1. CsK2AsO4 in I-42m, under 2.5 GPa: DFT (PBEsol) εs 9.9
2. ordered Sr0.5Ca0.5ZnCl4 in I-4, under +1.8% shear between [001] and [110]: DFT (r2SCAN) εs 8.8
3. GaAl2As3 (gallium aluminum arsenide) in P31m: DFT (PBEsol) (remark: doubtful) εs 12.6
4. Na2CdSSe in Cm: DFT (r2SCAN) εs 10.8
5. LiHfRhGe (lithium hafnium rhodium germanide) in F-43m: DFT (PBEsol) εs 26.8
6. ordered Rb0.5Na0.5LiS in P4mm: DFT (PBEsol) εs 8.6
7. Cu3PS4 in Pmn21, -1.5% biaxial strain in (010), no Poisson relaxation: DFT (PBEsol) (remark: doubtful) εs 11.2
8. normal spinel MgAl2O4, -1% [110] uniaxial strain: DFT (PBEsol) εs 8.3; vs experimental value: unstrained MgAl2O4 (spinel, Fd-3m): static permittivity = 8.4 (single crystal, 100 Hz to 100 kHz)
9. KSe (potassium selenide) in P63/mmc: DFT (r2SCAN) (remark: doubtful) εs 6.4
10. Ba2CaCl6 (barium calcium chloride) in P-62m, fixed Ba2SrCl6 cell: DFT (PBEsol) εs 13.9
11. Al2Se5 (aluminum selenide) in I4/m: r²SCAN+D3(BJ)-ATM εs 21.5
12. CuGaCl4 (copper gallium chloride) in I-4: DFT (r2SCAN) εs 4.8
13. LiAlS2 (lithium aluminum sulfide) in I-42d: DFT (r2SCAN) εs 6.4
14. CsRbThBaS4 in P2/m: DFT (PBEsol) εs 12.0
15. RbLiPtF6 (rubidium lithium platinum fluoride) in P312: DFT (PBEsol) εs 4.9
16. SrPdO3 (strontium palladium oxide) in C2/m, -1% equibiaxial strain in (010): DFT (r2SCAN) εs 15.5